First-principles data

The (110) surface of cubic GeTe (Fm-3m) (ending in half a plane of GeTe over GeTe) was studied in r2SCAN+rVV10, where its tensile surface stress averaged over directions equals -0.2 N/m.